Simulation summary

the reaction (EtCp)* → cyclo[C(CHCH3)CHCHCHCH]* + H* on Co/Si-terminated CoSi2(110)
functional: r2SCAN+rVV10//rev-vdW-DF2
remark: the same calculation in rev-vdW-DF2 missed its lab check
E_a from the adsorbed reactant: 0.07 eV

the reaction Si3H8* → SiH3SiHSiH3* + H* on Si-terminated HfSi(210) (axes b < c < a)
functional: optB88-vdW//rev-vdW-DF2
remark: not checked against measurements; an adsorbate has partly split
reaction energy at infinite separation of the adsorbed species: -0.10 eV